Formula  Space group  Functional  Remark  Result
HfGaSi  Cmcm  r2SCAN  -  elastic constant (C11) 225 GPa; elastic constant (C12) 70.8 GPa; elastic constant (C13) 120 GPa; elastic constant (C22) 186 GPa; elastic constant (C23) 61.4 GPa; elastic constant (C33) 246 GPa
NiPd6Zn  P4/mmm  r2SCAN  -  nearest neighbours (Ni–Pd) 2.70 Å; nearest neighbours (Pd–Pd) 2.70 Å; nearest neighbours (Pd–Zn) 2.73 Å
MgZr2Rh3  P4/mmm  r2SCAN  metallic, and in good metals electrons carry most of the heat  electronic thermal conductivity by Wiedemann Franz at 300 K (PBEsol) 25 W/(m K); bulk over shear modulus 4.07; longitudinal sound speed 4.79 km/s; transverse sound speed 2.06 km/s; mean sound speed 2.33 km/s; Debye temperature 270 K; minimum lattice thermal conductivity 0.75 W/(m K)
RbAg2TiF8  P-1  r2SCAN  -  electrons per atom (filled shells, Rb 4p) 6.0; band centre from the valence band top (filled shells, Rb 4p) -8.55 eV; electrons per atom (filled shells, Ag 4d) 9.6; band centre from the valence band top (filled shells, Ag 4d) -1.89 eV; electrons per atom (filled shells, Ti 3d) 1.7; band centre from the valence band top (filled shells, Ti 3d) -5.17 eV
LaCu4Zn2  I4/mmm  r2SCAN  -  mean Bader charge (La) 1.39 e; mean Bader charge (Cu) -0.37 e; mean Bader charge (Zn) 0.05 e
C15H20O2  Cc  r2SCAN+rVV10 shifted to the HSE06 gap  -  onset of direct absorption at 1 per μm 5.07 eV; theoretical onset above band gap 0.04 eV; onset of direct absorption at 10 per μm 5.45 eV; direct absorption at 589 nm 0.00 per μm; efficiency of an ideal solar cell 0.5 μm thick by direct absorption 0.0 %
YRh4Zn3  P4/mmm  r2SCAN  -  wavelength (dip in reflectance) 740 nm; reflectance (dip in reflectance) 47 %
WPd6Zn  P4/mmm  r2SCAN  -  field gradient Vzz (W) 5.95 ×10²¹ V/m²; field gradient's asymmetry (W) 0.00; field gradient Vzz (Zn) 1.07 ×10²¹ V/m²; field gradient's asymmetry (Zn) 0.00; quadrupole coupling size (Zn) 3.16 MHz; highest NQR line (Zn) 0.947 MHz
Ba5InSe6  C2/m  r2SCAN+rVV10  -  energy of formation -2.01 eV per atom
Rh2NiSn  I4/mmm  r2SCAN  -  states at the Fermi level per eV per atom of its element (Rh 4d) 0.59; states at the Fermi level per eV per atom of its element (Ni 3d) 1.15; states at the Fermi level per eV per atom of its element (Sn 5s) 0.028; states at the Fermi level per eV per atom of its element (Sn 5p) 0.17
Ca4PuTe5  I4/mmm  r2SCAN+rVV10  -  band centre from the Fermi level (filled shells, Te 5p) -3.52 eV
PrAuBi2  P4/nmm  r2SCAN+rVV10  -  absorption of a small sphere in water (400 to 700 nm) 13 μm²/μm³; absorption of a small sphere in water (700 to 1350 nm) 4.1 μm²/μm³